a-Sb16Ge14Se53Te17 | r²SCAN (remark: a learned potential made the glass) | static dielectric constant: 17.426
amorphous As45In15Se40 | r²SCAN (remark: a learned potential made the glass) | static dielectric constant: 17.176